orthorhombic NaTa3O8 (Ibam, No. 72) by GW (G0W0 from r2SCAN) → calculated band gap 4.52 eV
monoclinic Cs3PO3S (P21/m, No. 11) by r2SCAN → density 4.26 g/cm³, energy above competing phases -40 meV/atom, cohesive energy 4.22 eV/atom
CrGe (C2/m) by r2SCAN → energy above competing phases 15 meV/atom, states at Fermi level 0.45 per eV per atom
GaCrO2 (R-3m) by r2SCAN+U → largest atomic moment 2.39 μB, magnetisation 0.00 T, size of the spin polarisation at Fermi level 0.0 %, lead of parallel spins over the best other order -37 meV per magnetic atom
orthorhombic ZnCoVO4 (Imma, No. 74) by r2SCAN+U → density 5.39 g/cm³, energy above competing phases 1 meV/atom
tetragonal Li5Hg2As3Se12 (I-4, No. 82) by r2SCAN → density 4.81 g/cm³, cohesive energy 2.72 eV/atom
tetragonal MgGaCrO4 (P-4m2, No. 115) by r2SCAN+U → lead of parallel spins with both orders on one structure -21.7 meV per magnetic atom, change of the lead of parallel spins for each 1% more volume 2.09 meV per magnetic atom, excess volume of parallel spins over the opposed order 0.24 %, size of the moments with parallel spins over that in the opposed order 1.01, share of the antiparallel order's lead that 1% more volume takes away 9.6 %, lead of the antiparallel order, with both orders on one structure 22 meV per magnetic atom
orthorhombic Sc5NiSi4 (Cmcm, No. 63) by r2SCAN → magnetic moment 0.06 μB per atom
rhombohedral YSiTe3 (R-3, No. 148) by r2SCAN+rVV10 → magnetic moment 0.00 μB per atom
monoclinic LiAsSe2 (P21/c, No. 14) by r2SCAN → magnetic moment 0.00 μB per atom
RbHgBi (P63/mmc) by r2SCAN → formation energy -0.40 eV per atom
rhombohedral KHg4As3 (R-3m, No. 166) by r2SCAN → volume 27.6 Å³ per atom
calcium ferrite-type SrIn2O4 by r2SCAN → magnetic moment 0.00 μB per atom
monoclinic U2BeB (Cm, No. 8) by PBE → calculated band gap 0.00 eV
tetragonal Cs2MgSiO4 (I-4, No. 82) by r2SCAN → volume 17.3 Å³ per atom
Hf5Sn2Te2S10 (C2/m) by r2SCAN+rVV10 → formation energy -1.40 eV per atom
rhombohedral AgBiP2Se6 (R-3, No. 148) by r2SCAN+D4 → magnetic moment 0.00 μB per atom
ReMn6N2H7 (Fm-3m) by r2SCAN+rVV10 → magnetic moment 0.00 μB per atom
rhombohedral PTe3 (R-3m, No. 166) by r2SCAN+rVV10 → formation energy 0.20 eV per atom
B2 ScCu (Pm-3m) by r2SCAN, from the elastic constants → longitudinal sound speed of a polycrystal 5.41 km/s, shear sound speed of a polycrystal 2.90 km/s, Debye temperature from the elastic constants 374 K
hexagonal LaPdP (P63/mmc, No. 194) by r2SCAN → formation energy -1.44 eV per atom
cubic Ba2ZnIrO6 (Fm-3m, No. 225) by r2SCAN → largest atomic moment 1.12 μB, magnetisation 0.00 T, lead of parallel spins over the best other order -50 meV per magnetic atom
Co3Mn5O12 (R3) by r2SCAN+U → volume 9.9 Å³ per atom
tetragonal HfMo (P4/nmm, No. 129) by PBE → magnetic moment 0.00 μB per atom